Simulation summary

## La2NBr2F (Ibam), O on N's site, in the growth that favours it most
r2SCAN with HSE06 band edges results
remark: further charges may be stable
formation energy E_f of the defect with charge +1 for a Fermi level at the top of the valence band: -3.31 eV

## LiVO5Te (P212121, No. 19), vacancy on the vanadium sublattice, in the growth that favours it most
r2SCAN with HSE06 band edges results
formation energy E_f of the defect with charge 0 for a Fermi level at the top of the valence band: 5.30 eV
formation energy E_f of the defect with charge -1 for a Fermi level at the top of the valence band: 6.79 eV
formation energy E_f of the defect with charge -2 for a Fermi level at the top of the valence band: 9.15 eV
formation energy E_f of the defect with charge -3 for a Fermi level at the top of the valence band: 10.87 eV
formation energy E_f of the defect with charge -5 for a Fermi level at the top of the valence band: 16.96 eV

## Ba3ZnPtO6 (R-3c), N on O's site, in the growth that favours it most
r2SCAN with HSE06 band edges results
formation energy E_f of the defect with charge 0 for a Fermi level at the top of the valence band: 3.56 eV
formation energy E_f of the defect with charge -1 for a Fermi level at the top of the valence band: 5.44 eV

## CdCuAgSiSe4 (I-4, No. 82), vacancy on the Si sublattice, in the growth that favours it most
r2SCAN with HSE06 band edges results
remark: further charges may be stable
formation energy E_f of the defect with charge +2 for a Fermi level at the top of the valence band: 2.34 eV
formation energy E_f of the defect with charge +1 for a Fermi level at the top of the valence band: 2.80 eV
formation energy E_f of the defect with charge 0 for a Fermi level at the top of the valence band: 3.27 eV
formation energy E_f of the defect with charge -1 for a Fermi level at the top of the valence band: 3.66 eV
formation energy E_f of the defect with charge -2 for a Fermi level at the top of the valence band: 4.74 eV
formation energy E_f of the defect with charge -3 for a Fermi level at the top of the valence band: 6.26 eV

## BaIn2O4 (P21/c), O vacancy, site 4e at 0.09 0.69 0.45, in the growth that favours it most
r2SCAN with HSE06 band edges results
formation energy E_f of the defect with charge +2 for a Fermi level at the top of the valence band: -3.75 eV
formation energy E_f of the defect with charge 0 for a Fermi level at the top of the valence band: 1.21 eV

## zinc-blende GaSb (F-43m, No. 216), Ga interstitial, in the growth that favours it most
r2SCAN+rVV10 with HSE06 band edges results
formation energy E_f of the defect with charge +1 for a Fermi level at the top of the valence band: 1.32 eV
formation energy E_f of the defect with charge 0 for a Fermi level at the top of the valence band: 2.19 eV

## BaMg3TiN4 (Cm), O on N's site, site 2a at 0.25 0 0.85, in the growth that favours it most
r2SCAN with HSE06 band edges results
remark: further charges may be stable
formation energy E_f of the defect with charge +1 for a Fermi level at the top of the valence band: -1.88 eV
formation energy E_f of the defect with charge 0 for a Fermi level at the top of the valence band: 1.41 eV

## ecandrewsite (TiZnO3), H interstitial, in the growth that favours it most
r2SCAN with HSE06 band edges results
remark: further charges may be stable
formation energy E_f of the defect with charge +1 for a Fermi level at the top of the valence band: -1.95 eV
formation energy E_f of the defect with charge -1 for a Fermi level at the top of the valence band: 5.85 eV